First-principles data

CoPtAl2 (P1) by BEEF-vdW (remark: doubtful: it includes the strain energy of another functional's geometry) => formation energy -0.69 eV/atom
Ba2 Pt4 Si3 Ta1 (P-4m2, no. 115) by GGA-PBEsol => formation energy -0.73 eV/atom
Co7 Pt1 (P-6m2, no. 187) by OFR2 (remark: doubtful: it includes the strain energy of another functional's geometry) => formation energy -0.02 eV/atom
Bi2 Hf6 Zn1 (P-62m, no. 189) by r2SCAN meta-GGA => formation energy -0.24 eV/atom
Ag1 Cs1 F6 Li1 (P-31c, no. 163) by DFT-LDA (remark: doubtful: it includes the strain energy of another functional's geometry) => formation energy -2.00 eV/atom
Ca2 Cd1 O3 (Immm, no. 71) by MACE-MPA-0 (machine-learned potential) => formation energy -2.47 eV/atom
Bi2 O6 Sr1 Ti1 (R3, no. 146) by HSE06 hybrid DFT (remark: doubtful: it includes the strain energy of another functional's geometry) => formation energy -2.11 eV/atom
As1 Ga1 In1 Sb1 (Pmmm, no. 47) by GGA-PBEsol => formation energy 0.15 eV/atom
Cu1 Ga3 Zr2 (R-3m, no. 166) by mBEEF (remark: doubtful: it includes the strain energy of another functional's geometry) => formation energy -0.60 eV/atom
GaAl3N2P2 (P3m1) by OFR2 => formation energy -0.60 eV/atom
Ba2 O6 Sn1 Ti1 (Pmm2, no. 25) by RPA@r2SCAN => formation energy -2.94 eV/atom
Cl3 Cu1 Li2 (I4/mmm, no. 139) by GGA-PBEsol => formation energy -1.34 eV/atom
Mg1 Rh3 Y3 Zn2 (Amm2, no. 38) by GGA-PBEsol => formation energy -0.66 eV/atom
Fe2 Si1 (P-3m1, no. 164), spins ferromagnetic by RPA@PBEsol (remark: doubtful: it includes the strain energy of another functional's geometry) => formation energy -0.25 eV/atom; vs experiment: Fe2 Si1 (phase not stated): formation enthalpy = -77.9 kJ/mol
Ca2 Cu2 Mg1 (Immm, no. 71) by BEEF-vdW => formation energy -0.16 eV/atom
Ag1 Al1 Se2 (Pna21, no. 33) by HSE06 hybrid DFT => formation energy -0.77 eV/atom
Cr1 Ni4 Se8 (F-43m, no. 216) by r2SCAN meta-GGA (remark: not the ground state; doubtful: the cells may be in different spin or electronic states, so their differences needn't come from the stated change) => formation energy -0.34 eV/atom
Au2 Ga2 Pb1 (P63/mmc, no. 194) by DFT-LDA => formation energy -0.21 eV/atom
Fe2 Ga2 Zr1 (I4/mmm, no. 139) by r2SCAN meta-GGA (remark: doubtful: it includes the strain energy of another functional's geometry) => formation energy -0.28 eV/atom
O6 Pt1 Si1 Sr2 (I4/m, no. 87) by SevenNet-l3i5+D3(BJ) (machine-learned potential) => formation energy -2.17 eV/atom
Cs2 Li4 O6 U1 (P-3m1, no. 164) by r2SCAN+D3(BJ)-ATM => formation energy -2.32 eV/atom
Ag5 Au1 La4 (Amm2, no. 38) by HSE06 hybrid DFT => formation energy -0.36 eV/atom
rock-salt HgSe (Fm-3m), started as rocksalt by MS2 => formation energy -0.10 eV/atom; vs experiment: HgSe (F-43m): formation enthalpy = -43.3 kJ/mol
Al6 Pt1 Ru5 (Cmmm, no. 65) by GGA-PBEsol => formation energy -0.75 eV/atom
Pt14 Ti1 V1 (Imm2, no. 44) by SevenNet-0 (machine-learned potential) => formation energy -0.34 eV/atom
Al2 Ba2 O1 P2 (I4/mmm, no. 139) by SCAN (remark: doubtful: it includes the strain energy of another functional's geometry) => formation energy -1.30 eV/atom
Pb5 S2 Se1 Te2 (I4mm, no. 107) by BLYP (remark: doubtful: it includes the strain energy of another functional's geometry) => formation energy -0.52 eV/atom
Hg1 S2 Zn1 (R3m, no. 160) by r2SCAN meta-GGA => formation energy -0.55 eV/atom
Al5 As2 P2 Sb1 (C2, no. 5) by MACE-MPA-0 (machine-learned potential) => formation energy -0.46 eV/atom
Pd5 Pt3 V4 (C2, no. 5) by SOGGA => formation energy -0.43 eV/atom
C3 Si2 Sn3 (Fmm2, no. 42) by DFT-LDA (remark: doubtful: it includes the strain energy of another functional's geometry) => formation energy 0.64 eV/atom
Mo4 Nb3 Ta3 W4 (Cmmm, no. 65) by SOGGA (remark: doubtful: it includes the strain energy of another functional's geometry) => formation energy -0.06 eV/atom